Simulation summary

Task: estimate the DFT-PBEsol result for ZnPb2S2Se (Cmc2_1, #36) (biaxial ε_∥ = -1.5%, (001) plane).
Answer: electron effective mass m* 0.36 m_e

Task: estimate the DFT-r2SCAN result for TaAu3Te4 (P-42m, #111) (biaxial ε_∥ = -1%, (001) plane).
Answer: density of electronic states g(E) within roughly 0.2 eV on either side of the Fermi level 0.084 states/eV per atom, E(ε) − E(0) 0.877 meV per atom and average in-plane stress (σ_xx + σ_yy)/2 (tensile > 0) -0.485 GPa

Q: What does DFT (LDA) give for MnCaAsH (P4/nmm, #129) (under an applied pressure of 15 GPa)?
A: The density of electronic states g(E) within roughly 0.2 eV on either side of the Fermi level is 0.361 states/eV per atom, the DOS spin polarization near E_F is -9.86 %, the largest atomic spin magnetic moment is 1.506 μ_B, the E_MCA (positive: easy axis, negative: easy plane) is 0.073 meV per atom, the K_u is 0.935 MJ/m³ and the μ_orb of the most magnetic element is 0.040 μ_B.

Task: estimate the SCAN result for AlRhIrMg (F-43m, #216) ((001) biaxial strain, ε_∥ = +3%, ε_⊥ = 0).
Answer: density of electronic states g(E) within roughly 0.2 eV on either side of the Fermi level 0.257 states/eV per atom, Fermi velocity averaged over the Fermi surface 9.773 10⁵ m/s, E(ε) − E(0) 33.91 meV per atom and average in-plane stress (σ_xx + σ_yy)/2 (tensile > 0) 12.74 GPa